Computed values

| crystal | case | theory | remark | result |
|---|---|---|---|---|
| amorphous Si3N4 with 4.3 NH2 and 4.3 NH per nm² | reaction CHO2* + H* → HCOOH at a full inhibitor layer of HCOOH (bound by HCOOH + NH2* → CHO2* + NH3; 4.3 per nm²), 1.16 nm² cell | transition-state theory on HSE06-D3(BJ)//r2SCAN+rVV10 | r2SCAN+rVV10 missed its lab check on layers' densities and losses; its edge-sharing tetrahedra may be unusually reactive; no saddle was found; one patch of a glass that a learned potential made; the loss may only thin the layer; the slab has a lower form; with estimated vibrations | log10 of the net rate per site in s⁻¹, ignoring competing reactions (150 °C) -38.9; log10 of the net rate per site in s⁻¹, ignoring competing reactions (250 °C) -28.3; log10 of the net rate per site in s⁻¹, ignoring competing reactions (350 °C) -21.1; log10 of the net rate per site in s⁻¹, ignoring competing reactions (450 °C) -15.9 |
| methylated amorphous SiO2 (a model of SiOCH), with 2.8 Si-CH3 and 1.4 OH per nm² | reaction [C4H9O3P]H* + MoO2Cl2 → [C4H9O3P]MoO2Cl* + HCl at a full inhibitor layer of butylphosphonic acid (bound by BuPO3H2 + OH* → PC4H10O3* + H2O; 0.7 per nm²), 1.45 nm² cell, gas at 10 Pa | transition-state theory on HSE06-D3(BJ)//r2SCAN+rVV10 | not checked against measurements; from a constrained structure, not a true saddle; one patch of a glass that a learned potential made; the constraint may raise the top; the slab may have a lower form; with estimated vibrations | log10 of the net rate per site in s⁻¹, ignoring competing reactions (250 °C) 3.3; log10 of the net rate per site in s⁻¹, ignoring competing reactions (400 °C) 2.6; log10 of the net rate per site in s⁻¹, ignoring competing reactions (550 °C) 2.1 |
| amorphous HfO2 surface bearing 6.7 OH groups per nm² | reaction [C4H9S]* + Ru(EtCp)2 → EtCp* + [C4H9S]Ru(EtCp) (Ru(EtCp)2 = bis(ethylcyclopentadienyl)ruthenium) at a full inhibitor layer of butanethiol (bound by BuSH + OH* → C4H9S* + H2O; 3.3 per nm²), less one molecule per cell,, 1.19 nm² surface unit cell, gas-phase pressure of 10 Pa | transition-state theory on r2SCAN+rVV10 | not checked against measurements; a lower path may exist; from a constrained structure, not a true saddle; one patch of a glass that a learned potential made; the constraint may raise the top; the separated products may be too high; the true top may be higher; with estimated vibrations | log10 of the net rate per site in s⁻¹, ignoring competing reactions (150 °C) -36.3; log10 of the net rate per site in s⁻¹, ignoring competing reactions (250 °C) -29.7; log10 of the net rate per site in s⁻¹, ignoring competing reactions (350 °C) -25.2 |
| clean TiN (100) facet | reaction TiCl4 → TiCl3* + Cl* at a full inhibitor layer of acetylacetone (enol) (bound by Hacac → C5H7O2* + ½ H2; 3.4 per nm²), less one molecule per cell,, 1.78 nm² surface unit cell, gas-phase pressure of 10 Pa | transition-state theory on optB88-vdW//r2SCAN+rVV10 | not checked against measurements; from a constrained structure, not a true saddle; the adsorbed precursor is ionized, so this holds only at about one per cell; the rate leaves out the wait in a deeper state, so may be far too fast; the top may be a constrained point on the way into the layer; with estimated vibrations | log10 of the net rate per site in s⁻¹, ignoring competing reactions (150 °C) 4.3; log10 of the net rate per site in s⁻¹, ignoring competing reactions (250 °C) 4.2; log10 of the net rate per site in s⁻¹, ignoring competing reactions (350 °C) 4.2 |
| amorphous MoO3 slab with a surface OH density of 4.1 per nm², modeling the native oxide on molybdenum | reaction Ru(tmm)(CO)3 → Ru(tmm)(CO)2* + CO (Ru(tmm)(CO)3 = tricarbonyl(trimethylenemethane)ruthenium), 1.46 nm² surface unit cell, gas-phase pressure of 10 Pa | transition-state theory on HSE06-D3(BJ)//r2SCAN+rVV10 | r2SCAN+rVV10 missed its lab check on sticking probabilities; a lower path may exist; its electronic state is in doubt; may be too low, as electrons probably enter the slab's coarsely sampled conduction band; one patch of a glass that a learned potential made; with estimated vibrations | log10 of the net rate per site in s⁻¹, ignoring competing reactions (150 °C) -16.4; log10 of the net rate per site in s⁻¹, ignoring competing reactions (250 °C) -13.3; log10 of the net rate per site in s⁻¹, ignoring competing reactions (350 °C) -11.2; log10 of the net rate per site in s⁻¹, ignoring competing reactions (450 °C) -9.6 |
| amorphous Al2O3 with 7.2 OH per nm² | reaction O-H* + MoCl5 → O-MoCl4* + HCl at a full inhibitor layer of benzenethiol (bound by PhSH + OH* → C6H5S* + H2O; 2.7 per nm²), less one molecule per cell,, 1.11 nm² cell, gas at 10 Pa | transition-state theory on HSE06-D3(BJ)//r2SCAN+rVV10 | not checked against measurements; its electronic state is in doubt; one patch of a glass that a learned potential made; the slab has a lower form; with estimated vibrations | log10 of the net rate per site in s⁻¹, ignoring competing reactions (250 °C) -1.9; log10 of the net rate per site in s⁻¹, ignoring competing reactions (400 °C) -0.7; log10 of the net rate per site in s⁻¹, ignoring competing reactions (550 °C) -1.0 |
| clean (0001) surface of ruthenium | reaction RuO4 → RuO3* + O* at a full inhibitor layer of aniline (bound by aniline → C6H6N* + ½ H2; 1.9 per nm²), less one molecule per cell,, 1.57 nm² surface unit cell, gas-phase pressure of 10 Pa | transition-state theory on optB88-vdW//r2SCAN+rVV10 | not checked against measurements; an unconfirmed saddle; its electronic state is in doubt; with estimated vibrations | log10 of the net rate per site in s⁻¹, ignoring competing reactions (150 °C) 4.3; log10 of the net rate per site in s⁻¹, ignoring competing reactions (250 °C) 4.3; log10 of the net rate per site in s⁻¹, ignoring competing reactions (350 °C) 4.2 |
| clean (111) surface of copper | reaction RuO4 → RuO3* + O* at a full inhibitor layer of pyrrole (bound by pyrrole → C4H4N* + ½ H2; 4.0 per nm²), less one molecule per cell,, 1.48 nm² surface unit cell, gas-phase pressure of 10 Pa | transition-state theory on r2SCAN+rVV10 | not checked against measurements; a structure isn't fully relaxed; the product can fall back, so it assumes a further step that takes 1 s; with estimated vibrations | log10 of the net rate per site in s⁻¹, ignoring competing reactions (150 °C) -7.6; log10 of the net rate per site in s⁻¹, ignoring competing reactions (250 °C) -6.0; log10 of the net rate per site in s⁻¹, ignoring competing reactions (350 °C) -4.9 |
| amorphous WO3 with an OH density of 4.1 nm⁻², as a model of native W oxide | reaction Hf(NMe2)4 → HfC8H24N4(H2)* (in which the surface's O-H bond parts, with what it took from the surface in brackets; Hf(NMe2)4 = tetrakis(dimethylamido)hafnium), 1.46 nm² surface unit cell, gas-phase pressure of 10 Pa | transition-state theory on rev-vdW-DF2//r2SCAN+rVV10 | this method missed its lab check on sticking probabilities; no saddle was found; one patch of a glass that a learned potential made; the product can fall back, so it assumes a further step that takes 1 s | log10 of the net rate per site in s⁻¹, ignoring competing reactions (150 °C) 4.1; log10 of the net rate per site in s⁻¹, ignoring competing reactions (250 °C) 4.1; log10 of the net rate per site in s⁻¹, ignoring competing reactions (350 °C) 3.7; log10 of the net rate per site in s⁻¹, ignoring competing reactions (450 °C) 0.8 |
| AlN(0001) with every outermost Al atom capped, 75% by NH2 and 25% by NH3 | reaction MoCl5 → MoCl4(NH)* + Cl* (in which its Mo-Cl bond parts, with what it took from the surface in brackets), 1.00 nm² surface unit cell, gas-phase pressure of 10 Pa | transition-state theory on rev-vdW-DF2//r2SCAN+rVV10 | this method missed its lab check on sticking probabilities; includes a surface proton's move; other bonds change too; the polar slab has an unscreened field; with estimated vibrations | log10 of the net rate per site in s⁻¹, ignoring competing reactions (150 °C) -6.5; log10 of the net rate per site in s⁻¹, ignoring competing reactions (250 °C) -5.7; log10 of the net rate per site in s⁻¹, ignoring competing reactions (350 °C) -5.1; log10 of the net rate per site in s⁻¹, ignoring competing reactions (450 °C) -4.6 |
| bare W(110) | reaction MoCl5 → MoCl4* + Cl* at a full inhibitor layer of (dimethylamino)dimethyl(octyl)silane (bound by SiMe2(nOct)(NMe2) → SiC11H26N* + CH3*; 1.3 per nm²), less one molecule per cell,, 1.48 nm² cell, gas at 10 Pa | transition-state theory on optB88-vdW//r2SCAN+rVV10 | not checked against measurements; from a constrained structure, not a true saddle; other bonds change too; the inhibitors move aside, over an unknown barrier; the product can fall back, so it assumes a further step that takes 1 s; with estimated vibrations | log10 of the net rate per site in s⁻¹, ignoring competing reactions (250 °C) 1.1; log10 of the net rate per site in s⁻¹, ignoring competing reactions (400 °C) 1.1; log10 of the net rate per site in s⁻¹, ignoring competing reactions (550 °C) 1.1 |
| amorphous InGaZnO4 surface bearing 6.9 OH groups per nm² | reaction O-[C3H9Si]* + Ru(EtCp)2 → O-Ru(EtCp)* + [C3H9Si]EtCp (Ru(EtCp)2 = bis(ethylcyclopentadienyl)ruthenium) at a full inhibitor layer of (dimethylamino)trimethylsilane (bound by SiMe3(NMe2) + H* → SiC3H9* + C2H7N; 3.4 per nm²), less one molecule per cell,, 1.16 nm² surface unit cell, gas-phase pressure of 10 Pa | transition-state theory on rev-vdW-DF2//r2SCAN+rVV10 | not checked against measurements; from a constrained structure, not a true saddle; one patch of a glass that a learned potential made; the final products' energy is unknown; the slab has a lower form; with estimated vibrations | log10 of the net rate per site in s⁻¹, ignoring competing reactions (150 °C) -61.9; log10 of the net rate per site in s⁻¹, ignoring competing reactions (250 °C) -50.4; log10 of the net rate per site in s⁻¹, ignoring competing reactions (350 °C) -42.6 |
| clean (110) surface of molybdenum | reaction MoOCl4 → MoCl4* + O* at a full inhibitor layer of 3-hexyne (bound by hexyne → C6H9* + ½ H2; 3.3 per nm²), 1.54 nm² surface unit cell, gas-phase pressure of 10 Pa | transition-state theory on optB88-vdW//r2SCAN+rVV10 | not checked against measurements; from a constrained structure, not a true saddle; the adsorbed precursor is ionized, so this holds only at about one per cell; the product can fall back, so it assumes a further step that takes 1 s; with estimated vibrations | log10 of the net rate per site in s⁻¹, ignoring competing reactions (250 °C) -0.1; log10 of the net rate per site in s⁻¹, ignoring competing reactions (400 °C) -0.6; log10 of the net rate per site in s⁻¹, ignoring competing reactions (550 °C) -2.7 |
| Cu2O(100) surface bearing 5.6 bridging OH groups per nm², representing the native oxide of copper | reaction Ru(chd)(CO)3 → Ru(chd)(CO)2* + CO (Ru(chd)(CO)3 = tricarbonyl(1,3-cyclohexadiene)ruthenium), 1.43 nm² surface unit cell, gas-phase pressure of 10 Pa | transition-state theory on r2SCAN+rVV10 | this method missed its lab check on sticking probabilities | log10 of the net rate per site in s⁻¹, ignoring competing reactions (150 °C) -6.6; log10 of the net rate per site in s⁻¹, ignoring competing reactions (250 °C) -5.2; log10 of the net rate per site in s⁻¹, ignoring competing reactions (350 °C) -4.4; log10 of the net rate per site in s⁻¹, ignoring competing reactions (450 °C) -3.9 |